Simulation summary

Formula & Symmetry & System & Theory & E_surf [J/m^2] \\
\hline
ThSn2O6 (2 0 -1) & C2/m & - & DFT (r2SCAN) & 1.1 \\
NiGeO3 & R-3 & (0001) surface & r2SCAN+U & 1.1 \\
Nb19Ge5 & Pmmm & (213) surface & DFT (r2SCAN) & 2.1 \\
TaV2 Laves phase (2 1 0) & Fd-3m & - & r2SCAN+rVV10 & 3.3 \\
CaCu4Si3 (1 0 1) & P4/mmm & - & DFT (r2SCAN) & 1.1 \\
LiVO3 & P21/c & (010) surface & DFT (r2SCAN) & 0.5 \\
monoclinic barium bismuth oxide (0 1 1) & C2/m & - & DFT (r2SCAN) & 0.7 \\
FeIn & P4/mmm & (111) surface & DFT (r2SCAN) & 0.8 \\